DFT results

HSE run on Ag3AlGa2S6 in P31m finished: maximum zone-centre vibrational frequency of the computational cell = 390.3 1/cm, ΔH_mix relative to AgAlS2 (P3m1) and AgGaS2 (P3m1) = 1.128 meV atom⁻¹
GGA-PBEsol run on Ca2CrN2 in C2/m (remark: without LO-TO splitting) finished: highest Γ-point phonon frequency = 764 1/cm
r²SCAN run on CaAg2GaGe in I4mm, on the lattice of SrAg2GaGe finished: N(E) within ~0.2 eV of EF = 0.390 states/eV per atom
r2SCAN+D3(BJ) run on Hf2ZrSSe5 in P3m1, fixed Hf2TiSSe5 cell finished: average nearest-neighbor distance = 2.629 angstrom, average nearest-neighbor distance at the 6-coordinate Zr site = 2.663 angstrom